Calculations on AlPO4 (I-4) with GW (G0W0@PBE) yield a calculated direct band gap of 8.959 eV.

Calculations on WNbC (No. 156) ([11-20] axis strained uniaxially by -1%) with PBEsol yield a mean transverse strain ε_trans of 0.244 %.

With HSE06, we obtain for GeSi3O8 (No. 150) (P321-ordered, unlike-pair fraction 12%) (remark: doubtful: it includes the strain energy of another functional's geometry) a relative energy E_rel (reference: P3 ordering) of -4.894 meV atom⁻¹.

With GW (G0W0@PBEsol), we obtain for Al4P3As (No. 38) a calculated energy gap of 1.99 eV.

With PBEsol, we obtain for SnHf2Sr3O9 (No. 164) (-1.6% (0001) biaxial strain) an a of 5.683 Å, a c-axis lattice parameter of 7.169 Å, a mass per unit volume of 7.309 g/cm3, a mean nearest-neighbour distance of 2.191 Å, a shortest Hf–X distance (X in the first shell) of 2.030 Å and a maximum first-shell bond length around hafnium of 2.033 Å.

Calculations on Cd2SSe (No. 156) (-1% (0001) biaxial strain) with Stillinger-Weber (force field) yield an average volume per atom of 25.8 Å^3/atom.

Calculations on CaCO3 (No. 62) (+1.6% biaxial strain in (001), no Poisson relaxation) with HSE06@PBE yield a calculated energy gap of 7.04 eV.

With MACE-MPA-0 (machine-learned potential), we obtain for ZrHfSi2S8 (No. 119) a Voigt–Reuss–Hill shear modulus of 28.46 GPa, a Hill Young's modulus EH of 75.47 GPa, a C11 of 104.2 GPa, a C12 of 30.19 GPa, a C13 of 64.83 GPa and a C33 of 167.5 GPa.

Calculations on Ga2AlSb3 (Cm) with PBE0@PBE yield a calculated direct band gap of 1.195 eV.

With r²SCAN, we obtain for Sn2LaNaO6 (No. 225) a CBM effective mass of 0.24 m₀.

Calculations on Mg2AsBr (R3m) with LDA (remark: without LO-TO splitting) yield a top zone-centre optical mode of 339 1/cm.

Calculations on Ga4Cl7 (No. 166) (under an applied pressure of 4 GPa) with r²SCAN yield a calculated energy gap of 3.24 eV.

With PBE, we obtain for MoW2HfN4 (No. 187) ([0001] axis strained uniaxially by +1.5%) a mean density of states in a window of roughly ±0.2 eV centred on EF of 0.373 states/eV per atom.

Calculations on Hf2CaBaO6 (No. 123) with MACE-MPA-0+D3(BJ) (machine-learned potential) yield a min. optical phonon freq. at Γ (imag. as negative) of -133.5 1/cm.

Calculations on Cu9CeMg2 (No. 194) with r²SCAN yield a mean density of states in a window of roughly ±0.4 eV centred on EF of 0.780 states/eV per atom.

Calculations on NbY (No. 166) with PBEsol yield an average volume per atom of 22.4 Å^3/atom.